Computed values

Q: What does DFT (r2SCAN) give for a (100)-oriented surface of cubic ZrSi (zirconium monosilicide) (Fm-3m, #225)?
A: The work function Φ is 4.48 eV.

Q: What does DFT (r2SCAN) give for a (210)-oriented surface of cubic Ca₃NTe (Pm-3m, #221)?
A: The work function Φ is 2.88 eV.

Q: What does DFT (r2SCAN) give for a (100)-oriented surface of orthorhombic Sn₃Ni₂Mn₂ (Pnma, #62)?
A: The work function Φ is 4.35 eV.

Q: What does DFT (r2SCAN) give for a (113)-oriented surface of tetragonal Ir₈Ta₂Si (P4/mmm, #123)?
A: The work function Φ is 5.24 eV.

Q: What does DFT (r2SCAN) give for a (001)-oriented surface of orthorhombic FeTiGe₂ (Pbam, #55)?
A: The work function Φ is 4.96 eV.

Task: estimate the DFT (PBEsol) result for a (001)-oriented surface of orthorhombic MnCe₂N₃ (Immm, #71).
Answer: work function Φ 2.28 eV

Task: estimate the DFT (r2SCAN) result for a (011)-oriented surface of orthorhombic TaSrO₃ (Pnma, #62).
Answer: work function Φ 2.29 eV

Q: What does r²SCAN+rVV10 give for a (001)-oriented surface of monoclinic GaY₅Te₅ (C2/m, #12)?
A: The work function Φ is 4.59 eV.

Task: estimate the DFT (r2SCAN) result for the (331) surface of Lu2AgZn (Fm-3m).
Answer: work function Φ 3.42 eV

Task: estimate the r²SCAN+rVV10 result for the (010) surface of PdSbS (Pca21).
Answer: work function Φ 5.20 eV

Q: What does DFT (r2SCAN) give for a (101)-oriented surface of monoclinic TaYb₂N₃ (C2/c, #15)?
A: The work function Φ is 3.10 eV.

Q: What does DFT (r2SCAN) give for a (102)-oriented surface of monoclinic AlAgCu (P2/m, #10)?
A: The work function Φ is 4.44 eV.

Task: estimate the DFT (r2SCAN) result for a (100)-oriented surface of tetragonal Zr₆GeSb (P-4, #81).
Answer: work function Φ 3.50 eV

Q: What does DFT (r2SCAN) give for a (211)-oriented surface of orthorhombic MnAl (manganese aluminum) (Pmma, #51)?
A: The work function Φ is 4.53 eV.

Task: estimate the DFT (r2SCAN) result for a (001)-oriented surface of tetragonal CoSi₄ (I4/mmm, #139) (spin-restricted).
Answer: work function Φ 4.96 eV

Q: What does DFT (r2SCAN) give for a (010)-oriented surface of orthorhombic Ti₂Sc₃Ge₃ (Cmcm, #63)?
A: The work function Φ is 3.54 eV.

Q: What does DFT (r2SCAN) give for a (104)-oriented surface of tetragonal AlRe₄V₃ (I4/mmm, #139)?
A: The work function Φ is 4.43 eV.

Task: estimate the DFT (r2SCAN) result for a (110)-oriented surface of tetragonal TiZr₂Si (P4₂/n, #86).
Answer: work function Φ 3.31 eV

Q: What does DFT (r2SCAN) give for a (110)-oriented surface of tetragonal Nb₄PS₄ (I4/mcm, #140)?
A: The work function Φ is 4.74 eV.

Q: What does DFT (r2SCAN) give for a (150)-oriented surface of orthorhombic IrMnB (Cmcm, #63)?
A: The work function Φ is 4.92 eV.

Q: What does DFT (r2SCAN) give for a (110)-oriented surface of cubic FeMnTaSi (F-43m, #216) (spin-restricted)?
A: The work function Φ is 4.54 eV.

Experimentally, V (Im-3m) has a work function of 4.44 eV (contact potential).
Task: estimate the DFT (r2SCAN) result for a (411)-oriented surface of cubic V (vanadium) (Im-3m, #229).
Answer: work function Φ 3.81 eV

Q: What does DFT (r2SCAN) give for a (331)-oriented surface of cubic AlPt₂Sc (Fm-3m, #225)?
A: The work function Φ is 4.21 eV.

Task: estimate the DFT (r2SCAN) result for the (001) surface of Ti4O5 (I4/m).
Answer: work function Φ 2.01 eV

Q: What does DFT (r2SCAN) give for a (10-11)-oriented surface of trigonal Pt₃RhSb₄ (P-3m1, #164)?
A: The work function Φ is 4.71 eV.

Task: estimate the DFT (r2SCAN) result for a (013)-oriented surface of orthorhombic PtRe₅B (Cmcm, #63).
Answer: work function Φ 5.13 eV

Q: What does DFT (r2SCAN) give for a (010)-oriented surface of orthorhombic Sn₃CoFe₂ (Cmmm, #65)?
A: The work function Φ is 4.33 eV.

Q: What does DFT (PBEsol) give for a (102)-oriented surface of tetragonal SrBa₄Ge₃ (I4/mcm, #140)?
A: The work function Φ is 2.54 eV.

Q: What does DFT (r2SCAN) give for the (001) surface of Mg2TiRu2 (I4/mmm)?
A: The work function Φ is 3.28 eV.

Q: What does r²SCAN+rVV10 give for a (41-50)-oriented surface of rhombohedral SnGe₆ (R-3, #148)?
A: The work function Φ is 4.62 eV.

Q: What does rev-vdW-DF2 give for the (0001) surface of AlTe2 (P-3m1)?
A: The work function Φ is 5.39 eV.

Task: estimate the DFT (r2SCAN) result for a (110)-oriented surface of cubic Mo₃Sb (Pm-3n, #223).
Answer: work function Φ 4.39 eV